Computed values

Formula & Symmetry & System & Method & Remark & Result \\
\hline
HfNi$_{4}$Cu & F-43m, No. 216 & on the lattice of TaNi4Cu & HSE06 & - & calculated E$_{gap}$ 0.00 eV \\
ordered Ga$_{0.5}$Al$_{0.5}$Se & P-6m2, No. 187 & - & PET-OMAD-S+D3(BJ) (machine-learned potential) & without LO-TO splitting & highest phonon wavenumber at q = 0 (without LO–TO splitting) 456 1/cm \\
anti-CdI2-type dititanium oxide & - & - & PET-MAD-S 1.6 (machine-learned potential) & without LO-TO splitting & highest phonon wavenumber at q = 0 (without LO–TO splitting) 470 1/cm \\
Pt$_{2}$AgAu & P2/m, No. 10 & - & WC & - & density of states within about 0.2 eV of the Fermi energy 0.500 states/eV per atom; average Fermi velocity 6.189 10⁵ m/s \\
ordered BeS$_{0.5}$Se$_{0.5}$ & P-4m2, No. 115 & - & TASK & - & calculated E$_{gap}$ 3.72 eV \\
TaWS$_{3}$Se & P3m1, No. 156 & - & revTPSS & - & density of states within about 0.2 eV of the Fermi energy 0.423 states/eV per atom \\
Tl2AgIrCl6 & P-3m1 & on the lattice of Cs2AgIrCl6 & HSE06 & - & mean NN distance 2.570 Å; ⟨d$_{NN}$⟩ (Tl site, 9-fold coordination) 3.542 Å \\
Pt3Ag & C2/m & - & r2SCAN & - & a-axis length 4.792 Å; b lattice parameter 2.770 Å; lattice constant c 9.568 Å; calculated density 18.39 g/cm^3; mean NN distance 2.767 Å; average nearest-neighbor distance around Pt (CN = 12) 2.804 Å \\
La$_{2}$ZnGa$_{3}$Al$_{4}$ & P-4m2, No. 115 & - & AM05 & - & density of states within about 0.2 eV of the Fermi energy 0.432 states/eV per atom \\
K4BeP2 & R-3m & - & PBEsol on HSE06 bands + spin-orbit coupling & - & μ$_{n}$ (directional avg., T = 300 K) 74.07 cm² V⁻¹ s⁻¹; μ$_{e}$ in the basal plane at 300 K 77.29 cm² V⁻¹ s⁻¹; c-axis electron mobility at 300 K 67.63 cm² V⁻¹ s⁻¹ \\
CaNi$_{2}$Al & R-3m, No. 166 & - & r2SCAN & - & calculated E$_{gap}$ 0.00 eV \\
Sr$_{2}$PdPtAs$_{2}$ & Pc, No. 7 & - & HSE06 & - & heat of formation -1.13 eV per atom \\